Calculated properties

W-for-Si substitution at the (113) twin interface in TiSi₂ with the C54 structure, solute coverage of one atom per 0.72 nm², a < b < c setting / r2SCAN (remark: not checked against measurements) / segregation energy from a substitutional site in bulk TiSi2 (negative if bound) (most stable site) -1.81 eV